Calculated properties

At the r²SCAN+SOC level, the WRu2Ga (110) surface (No. 123) (8.4 Å slab) shows a density of states within about 0.2 eV of the Fermi level of 0.699 states/eV per atom.
According to WC, Sc2AsPO6 (No. 160) has a hole mass (harmonic mean over directions) of 4.297 m_e and an energy of mixing from ScAsO3 and ScPO3 in the R3m structure of 4.173 meV/atom.
According to HISS, the (110) surface of La2NSeF (C2/m) (7.6 Å film) (remark: doubtful: the cells may differ in a second way, such as a distortion that only some of them made, so their differences needn't come from the stated change) has an ionization potential of 4.3 eV.
According to HSE03, the Fe2Pd8Sb (100) surface (No. 12) (6.7 Å slab) has a calculated band gap of 0.0 eV.